Computed values

crystal & system & functional & remark & total electron-impact ionization cross section at 50 eV [Å²] & total electron-impact ionization cross section at 70 eV [Å²] & total electron-impact ionization cross section at 100 eV [Å²] & total electron-impact ionization cross section at 200 eV [Å²] & total electron-impact ionization cross section at 500 eV [Å²] & total electron-impact ionization cross section at 1000 eV [Å²] \\
\hline
gaseous C5Me5H & name: pentamethylcyclopentadiene & binary-encounter-Bethe (BEB) theory on Hartree-Fock orbitals with an ωB97M-V threshold & not checked against measurements & 22.9 & 24.4 & 23.7 & 18.7 & 10.9 & 6.60 \\
gaseous Rh(cod) & name: (1,5-cyclooctadiene)rhodium & binary-encounter-Bethe (BEB) theory on Hartree-Fock orbitals with an ωB97M-V threshold & not checked against measurements; Hartree-Fock's electronic state may differ from DFT's & 25.0 & 26.3 & 25.6 & 20.4 & 12.0 & 7.32 \\
gaseous TaHF & name: fluorohydridotantalum & binary-encounter-Bethe (BEB) theory on Hartree-Fock orbitals with an ωB97M-V threshold & not checked against measurements; Hartree-Fock's electronic state may differ from DFT's; a ground state's spin is unsure & 6.42 & 6.66 & 6.45 & 5.19 & 3.12 & 1.92 \\
gaseous Ni(PMe3) & name: (trimethylphosphine)nickel & binary-encounter-Bethe (BEB) theory on Hartree-Fock orbitals with an ωB97M-V threshold & not checked against measurements; its ionization threshold is unsure; Hartree-Fock's electronic state may differ from DFT's; a ground state's spin is unsure & 13.9 & 14.9 & 14.8 & 12.3 & 7.63 & 4.76 \\